Within optB88-vdW//r2SCAN+rVV10, MoCl5 adsorbed on a full inhibitor layer of 3-hexyne (bound by hexyne → C6H9* + ½ H2; 2.7 per nm²) on clean Cu(111) surface (slab cell with a surface area of 1.48 nm²) (remark: not checked against measurements) is found to have an E_ads of the molecule (negative = bound) of -1.82 eV.